{"formula": "WRuCoNi", "sg": "Pmmm", "case": "+1% biaxial strain in the (001) plane", "xc": "rev-vdW-DF2", "magnetic moment per atom [μB/atom]": 0.17}
{"formula": "Ca5VO6", "sg": "C2/m", "case": "+2% uniaxial strain along [010]", "xc": "r2SCAN+D3(BJ)", "remark": "not the ground state", "magnetic moment per atom [μB/atom]": 0.25}
{"formula": "Cu3Au-type Pt3Ni", "xc": "r2SCAN+SOC", "remark": "doubtful: the run may have ended in a false, metastable or unconverged electronic or spin state", "magnetic moment per atom [μB/atom]": 0.42}
{"formula": "VPb2I6", "sg": "C2/m", "xc": "HSE12s", "magnetic moment per atom [μB/atom]": 0.33}
{"formula": "MgGd3O", "sg": "Pm-3m", "xc": "r²SCAN", "remark": "not the ground state", "magnetic moment per atom [μB/atom]": 4.49}
{"formula": "VMnIrNi", "sg": "Pmmm", "case": "-2% uniaxial strain along [100]", "xc": "PBEsol", "remark": "doubtful", "magnetic moment per atom [μB/atom]": 0.31}
{"formula": "manganese disilicide", "sg": "P6222", "xc": "LDA (VWN)", "magnetic moment per atom [μB/atom]": 0.33}
{"formula": "MnCo2Al", "sg": "Fm-3m", "case": "+1.6% biaxial strain in the (001) plane", "xc": "HSE06", "magnetic moment per atom [μB/atom]": 1.85, "expt.": "unstrained MnCo2Al (Fm-3m): saturation moment per atom 1 μB"}